Computed values

At the r2SCAN meta-GGA level, CaSr2RhO5 (space group Immm) shows a density of states N(E) averaged over approximately E_F ± 0.2 eV of 0.279 states/eV per atom.
At the DFT (PBEsol) level, CoGe₂ (space group I4/mcm) shows a density of states N(E) averaged over approximately E_F ± 0.2 eV of 0.423 states/eV per atom, a Hill shear modulus of 78.97 GPa, a modulus of elasticity (Hill average) of 202.5 GPa, a C11 of 311.1 GPa, a C12 of 75.08 GPa and a C13 of 84.35 GPa.
According to rMS-RPBEl, PtCuMnMg (space group F-43m) (remark: not the ground state) has a density of states N(E) averaged over approximately E_F ± 0.2 eV of 0.442 states/eV per atom, an average v_F of 7.404 10⁵ m/s, a DOS spin polarization near E_F of -25.39 % and a highest spin moment of any atom of 3.980 μ_B.
At the mBEEF level, MgSiB₄ (space group P6/mmm) shows a density of states N(E) averaged over approximately E_F ± 0.2 eV of 0.155 states/eV per atom.
According to r2SCAN meta-GGA, KMnBr6 (space group R-3) (remark: doubtful) has a density of states N(E) averaged over approximately E_F ± 0.2 eV of 1.029 states/eV per atom and a DOS spin polarization near E_F of 1.38 %.
According to r2SCAN meta-GGA, Cu₂Co₂Hf₃ (space group I4/mmm) (at 3 GPa) has a density of states N(E) averaged over approximately E_F ± 0.2 eV of 0.658 states/eV per atom and a DOS spin polarization near E_F of -24.40 %.
According to MGGAC, Y5Ga4 (space group C2/m) (on the lattice of La5Ga4) has a density of states N(E) averaged over approximately E_F ± 0.2 eV of 0.685 states/eV per atom.
At the DFT (PBEsol) level, Ir₃FeHf₂ (space group Cmmm) (+0.75% uniaxial strain along [001]) shows a density of states N(E) averaged over approximately E_F ± 0.2 eV of 0.769 states/eV per atom, a DOS spin polarization near E_F of -36.36 %, a highest spin moment of any atom of 2.051 μ_B, a strain energy of 0.530 meV/atom and a uniaxial normal stress (compression negative) of 1.317 GPa.
At the r2SCAN meta-GGA level, UNi5Si3 (space group P4/mmm) shows a density of states N(E) averaged over approximately E_F ± 0.2 eV of 0.780 states/eV per atom, a DOS spin polarization near E_F of 12.96 % and a highest spin moment of any atom of 2.289 μ_B.
At the MGGAC level, RuMn (space group Pm-3m) (on the lattice of MnFe) shows a density of states N(E) averaged over approximately E_F ± 0.2 eV of 0.434 states/eV per atom, an average v_F of 7.174 10⁵ m/s, a DOS spin polarization near E_F of 55.74 % and a highest spin moment of any atom of 2.972 μ_B.
According to HSE06 hybrid DFT, fcc Ag (+0.75% biaxial strain in the (110) plane) has a density of states N(E) averaged over approximately E_F ± 0.2 eV of 0.238 states/eV per atom, an average v_F of 16.07 10⁵ m/s, a strain energy of 0.106 meV/atom and an average in-plane normal stress (+ tensile, − compressive) of 0.528 GPa.
At the DFT (PBEsol) level, Hf2FeCd (space group P4/mmm) shows a density of states N(E) averaged over approximately E_F ± 0.2 eV of 1.008 states/eV per atom and an average v_F of 2.926 10⁵ m/s.
At the DFT (PBEsol) level, AlPd₃ (space group Pm-3m) (on the lattice of Pd3Sn) shows a density of states N(E) averaged over approximately E_F ± 0.2 eV of 0.883 states/eV per atom, an average v_F of 3.213 10⁵ m/s, a Hill shear modulus of 41.53 GPa, a modulus of elasticity (Hill average) of 111.0 GPa, a C11 of 144.1 GPa and a C12 of 96.94 GPa.
According to vdW-DF-cx+SOC, W₃TiC₂N₂ (space group P3m1) has a density of states N(E) averaged over approximately E_F ± 0.2 eV of 0.396 states/eV per atom, a highest spin moment of any atom of 0.366 μ_B and a largest orbital moment magnitude on any atom of 0.007 μ_B.
According to HSE06 hybrid DFT, AuPtO₂ (space group P2/m) (-3% uniaxial strain along [001], other dimensions held) has a density of states N(E) averaged over approximately E_F ± 0.2 eV of 0.076 states/eV per atom.
At the SCAN level, PbTi2NbO6 (space group Fm-3m) (at 8 GPa) (remark: doubtful: a missing or small moment may come from starting with too little spin, or none) shows a density of states N(E) averaged over approximately E_F ± 0.2 eV of 0.620 states/eV per atom and a highest spin moment of any atom of 0.000 μ_B.